{"compound": "CsGd2CuS4", "space_group": "Cmcm", "method": "HSE06", "calculated band gap [eV]": 1.9}
{"compound": "Zr3Fe8Zn", "space_group": "R3m", "method": "r2SCAN", "calculated band gap [eV]": 0.0}
{"compound": "Sr2MnFeO6", "space_group": "Fm-3m", "method": "r²SCAN+U", "calculated band gap [eV]": 0.0}
{"compound": "K5LiGe2O7", "space_group": "P2_1/c", "method": "HSE06", "calculated band gap [eV]": 5.0}
{"compound": "TiCoPtGa", "space_group": "F-43m", "method": "r2SCAN", "calculated band gap [eV]": 0.0}
{"compound": "UTiNb2O10", "space_group": "Fddd", "method": "HSE06", "calculated band gap [eV]": 4.1}
{"compound": "SrCu2F8", "space_group": "I-4", "method": "HSE06", "calculated band gap [eV]": 3.9}
{"compound": "CaTi2O5", "space_group": "Cmcm", "method": "r2SCAN", "calculated band gap [eV]": 3.4}